Simulation summary

## PtCu₆Ag in P4/mmm
DFT (r2SCAN) results
main component Vzz of the EFG tensor at Pt: -0.69 ×10²¹ V/m²
(Vxx − Vyy)/Vzz at the Pt site: 0.00

## Ba₂RhAuGa in P4/nmm
DFT (r2SCAN) results
main component Vzz of the EFG tensor at Au: -2.24 ×10²¹ V/m²
(Vxx − Vyy)/Vzz at the Au site: 0.00
magnitude of CQ(Au): 29.6 MHz
highest Au NQR frequency: 14.8 MHz

## K4AuBi in C2/c
DFT (r2SCAN) results
main component Vzz of the EFG tensor at Au: -23.4 ×10²¹ V/m²
(Vxx − Vyy)/Vzz at the Au site: 0.11
magnitude of CQ(Au): 310 MHz
highest Au NQR frequency: 155 MHz

## NiPtCu in P4/nmm
DFT (r2SCAN) results
main component Vzz of the EFG tensor at Pt: 7.11 ×10²¹ V/m²
(Vxx − Vyy)/Vzz at the Pt site: 0.00

## Li₂IrO₄ in C2/m
DFT (r2SCAN) results
main component Vzz of the EFG tensor at Ir: -9.54 ×10²¹ V/m²
(Vxx − Vyy)/Vzz at the Ir site: 0.68

## Y₅Pt in C2/m
DFT (r2SCAN) results
main component Vzz of the EFG tensor at Pt: -16.6 ×10²¹ V/m²
(Vxx − Vyy)/Vzz at the Pt site: 0.07

## MgAuZn₂ in Cmcm
DFT (r2SCAN) results
main component Vzz of the EFG tensor at Au: -6.77 ×10²¹ V/m²
(Vxx − Vyy)/Vzz at the Au site: 0.69

## Cu₃Au₂Zn₃ in Pmmm
DFT (r2SCAN) results
main component Vzz of the EFG tensor at Au: 5.29 ×10²¹ V/m²
(Vxx − Vyy)/Vzz at the Au site: 0.91
magnitude of CQ(Au): 70.0 MHz
highest Au NQR frequency: 39.5 MHz

## IrPt3Zn4 in P4/mmm
DFT (r2SCAN) results
main component Vzz of the EFG tensor at Ir: 11.6 ×10²¹ V/m²
(Vxx − Vyy)/Vzz at the Ir site: 0.00
magnitude of CQ(Ir): 230 MHz
highest Ir NQR frequency: 115 MHz

## Ti₂Ni₂IrPdAl₂ in P-4m2
DFT (r2SCAN) results
main component Vzz of the EFG tensor at Ir: -0.90 ×10²¹ V/m²
(Vxx − Vyy)/Vzz at the Ir site: 0.32

## CsRb₂AuO₂ in Pnma
r²SCAN+rVV10 results
main component Vzz of the EFG tensor at Au: -58.4 ×10²¹ V/m²
(Vxx − Vyy)/Vzz at the Au site: 0.00
magnitude of CQ(Au): 772 MHz
highest Au NQR frequency: 386 MHz

## SrMg₂AuGe in I4mm
DFT (r2SCAN) results
main component Vzz of the EFG tensor at Au: -20.9 ×10²¹ V/m²
(Vxx − Vyy)/Vzz at the Au site: 0.00
magnitude of CQ(Au): 277 MHz
highest Au NQR frequency: 138 MHz